When PtRuAl2 [Fm-3m] is calculated with DFT-PBEsol, the volume per atom is 13 Å³/atom. We ran PET-OMAD-S (machine-learned potential) on In4BSb5 [Imm2] and found that its lowest optical-branch frequency at the BZ center (negative for an imaginary mode) is 30.94 cm^-1.